Simulation summary

[r2SCAN on HSE06 geometries] 4H-silicon carbide, aluminum-boron pair (Al_Si–B_Si), 4H polytype, charge -1, spin 1/2, on the hexagonal site of Si and the quasi-cubic site of Si, about Cs symmetry, nucleus: C with 3 Si at 1.86 Å, with the most spin: spin density integrated over the atom's Voronoi cell = 0.605 electrons
[r2SCAN on HSE06 geometries] hafnon (hafnium orthosilicate), aluminum-boron pair (Al_Si–B_Si), charge -1, spin 1/2, about Cs symmetry, nucleus: B with 4 O at 1.45 to 1.62 Å, part of the defect, 1.62 Å from the atom with the most spin: nuclear quadrupole coupling constant of ¹¹B = 1.52 MHz, spin density integrated over the atom's Voronoi cell = -0.017 electrons
[HSE] alpha-aluminum oxide, magnesium-hydrogen pair (Mg_Al–Hᵢ), total magnetic moment 1 μB for q = +1 and 0 μB for q = 0, metastable configuration at q = +1 (remark: one charge is never the lowest (negative U)): generalised configuration coordinate offset ΔQ between the +1 and 0 charge states = 1.86 amu^½ Å, largest atom displacement on changing charge state, +1/0 = 0.24 angstrom
[GGA-PBEsol] α-cristobalite SiO2(101) with 4.9 single silanols per nm², band of the bend of OH bonded to Hf (mixed with the bend of OH bonded to Hf and Si; one mode per cell) at the reacting site after the step Hf-O-H* + SiCl4 → Hf-O-SiCl3* + HCl (earlier: HfCl4 binds at O-H and loses Cl as HCl, then H2O replaces the grafted group's Cl with OH, releasing HCl (three times)), 1.6 nm² cell (remark: such values missed their lab check in r2SCAN+rVV10; another conformer than in r2SCAN+rVV10; the product may have lower forms; less sure, as it couples to atoms that were held): harmonic wavenumber = 534 cm^-1
[r²SCAN] β-Ga2O3 in C2/m, Li on Ga's site next to N on O's site, charge +2, at a 3-fold site of O and a 4-fold site of Ga, C1 symmetry, atom: the defect's Li, with 4 O, 1 N and 1 Ga as neighbours: largest principal self-force constant with all other atoms frozen = 11.2 eV/Å², on-site IFC (intermediate axis, other atoms fixed) = 7.88 eV/Å², on-site force constant along the softest direction (all other atoms fixed) = 2.06 eV/Å²
[PBEsol ΔSCF on r2SCAN+rVV10 geometries] clean (0001) surface of ruthenium, O atom (bonded to C and Ti, and to Ru of the surface; one of 3 alike) of intact adsorbed Ti(OiPr)4, coverage = 0.63/nm2 (remark: its lab check passed, but had no case like this): EB(O 1s) (EF = 0, calibrated to one experimental line) = 531.73 eV
[rev-vdW-DF2] sublimation Hf2(thd)2(OiPr)6(s) → Hf2(thd)2(OiPr)6(g), molecular crystal, s.g. P1̄, 1 formula unit per primitive cell, crystallographic disorder resolved into an ordered model (remark: this method missed its lab check on differences between like compounds; probably too high, as the crystal has no thermal expansion or disorder; a very soft mode may overstate the entropy and pressure): solid-to-vapor entropy change at 1 bar and 298 K = 314 J/(mol K)
[r2SCAN+rVV10] bilayer of WSiGeN4 (N-Si-N-W-N-Ge-N from the bottom) with its upper layer shifted 1/6 of the cell's long diagonal from AbBcBbA AcCbCcA stacking, sites lettered from the bottom, anions in capitals, AbBcBbA BaAcAaB is at 1/3 (remark: not checked against measurements): stacking energy relative to AbBcBbA BaAcAaB = 60.11 meV per unit cell, interlayer spacing d (between the facing atomic planes) = 3.173 angstrom, potential step ΔV (upper minus lower vacuum) = -1007.4 mV
[HSE06 ΔSCF on r2SCAN+rVV10 geometries] clean m-HfO₂(1̄11), O atom (in C12H10Co2O6; bonded to C; one of 3 alike) of reacted dicobalt hexacarbonyl tert-butylacetylene (rearranged), coverage = 0.76/nm2 (remark: not checked against measurements; other products may be lower; less sure, as electrons probably drifted into a level that the hole pulls down): core-level O 1s binding-energy shift (relative to O bonded to C in gaseous CCTBA) = 0.11 eV
[harmonic transition-state theory on r2SCAN+rVV10//rev-vdW-DF2] elementary step cyclo[CH(SiH₃)CHCHCHCH]_ads → cyclo[CH(SiH₂)CHCHCHCH]_ads + H_ads at the Si-terminated Mo₅Si₃(110) surface (remark: the same calculation in rev-vdW-DF2 missed its lab check on barriers; it probably has a faster way to split; no saddle was found on the path): log10 of the forward rate coefficient in s⁻¹ at 200 °C = 11.0, log10 of the forward rate coefficient in s⁻¹ at 300 °C = 11.5, log10 of the forward rate coefficient in s⁻¹ at 400 °C = 11.8, base-10 logarithm of the per-site reverse rate constant in s⁻¹ at 300 °C and unit coverages = 3.9, log10 of the reaction probability per incident gas molecule at 300 °C = 0.0
[r2SCAN+rVV10 with HSE06 band edges] 3R-indium monoselenide, interstitial palladium (Pdᵢ) (remark: a lower state may be missing): zero-phonon line for electron capture in charge state +1 = 1.00 eV, Franck–Condon shift for electron capture at charge +1 = 0.09 eV, emission FWHM at 300 K for electron capture in charge state +1 = 0.16 eV
[HSE06-D3(BJ)//r2SCAN+rVV10] OH-covered a-InGaZnO₄ with 6.9 OH sites per nm², reaction OH* + aniline → NHPh* + H2O (surface group's replacement), calculated in a cell of 1.16 square nanometers (remark: not checked against measurements; one patch of a glass that a learned potential made): E_ads before reaction (negative = bound) = -1.21 eV, ΔE_rxn (separated reactants → separated products, best site found) = -0.47 eV, reaction energy from isolated reactants to adsorbed products (before desorption) = -0.82 eV